## Zn5Se2Te3 [R3m]
Stillinger-Weber (force field) results
B_0: 73 GPa

## LiAgGeO3 [Pmm2], uniaxially strained by +0.5% along [001]
PBE results
unit cell dimension a: 3.081 Å
lattice constant b: 10.67 Å
unit-cell parameter c: 5.136 Å
density: 4.633 g/cm³
mean nearest-neighbor separation: 1.870 Å
min. Ag–1NN distance: 2.239 Å

## Ge2Al2S5 [P-3m1]
LDA results
volume per atom: 18 Å³/atom

## ordered Mg0.2Hg0.8Te [I-4m2]
PBEsol results
E_f: -0.3 eV atom⁻¹

## ordered GaP0.8As0.2 [R3m]
PBEsol results
theoretical E_g (direct): 1.272 eV
observed: GaP0.8As0.2 (alloy, F-43m): smallest direct gap = 2.44 eV (polycrystal, 1e+17 carriers per cm³, 300 K, electroreflectance)

## Rb2BrI [P4/mmm]
GW (G₀W₀@PBE) results
theoretical E_g (direct): 5.377 eV

## HfPtSSe3 [P3m1], strained +3% in shear between [11-20] and [0001]
PBE+D3(BJ) results
mean nearest-neighbor separation: 2.548 Å
min. Se–1NN distance: 2.505 Å
longest Se bond length in the first coordination shell: 2.683 Å

## Zr5Bi3P [P6_3/mcm]
MACE-MPA-0 (machine-learned potential) results
c44: 69.74 GPa
Poisson's ratio (Hill): 0.241
longitudinal sound velocity v_l (polycrystalline): 4.537 km s⁻¹
transverse wave speed c_T in a polycrystalline solid: 2.649 km s⁻¹
Θ_D (elastic): 311.8 K

## ZrSi3N4 [R-3m]
SevenNet-l3i5 (machine-learned potential) results
E_f: -0.4 eV atom⁻¹

## RhNiAl2 [P4/mmm]
PBE results
E_f: -0.9 eV atom⁻¹

## TaNbC2 [C2/m]
LDA results
theoretical bandgap: 0.0 eV

## sulphur [P3_121]
GW (G₀W₀@PBE) results
theoretical E_g (direct): 3.350 eV